Simulation summary

WSe2, substitutional gallium on the tungsten site in a sheet, 1/12 substitution by PBEsol (remark: doubtful: the moment doesn't fit the electron count, so bands are partly filled on this k-mesh) => net spin magnetic moment per cell 0.501 μ_B, highest spin moment of any atom 0.042 μ_B
AgReO4 (I41/a), (001) surface, 5.8 Å film by PW91 (remark: doubtful: it includes the strain energy of another functional's geometry) => surface formation energy 0.2 J/m²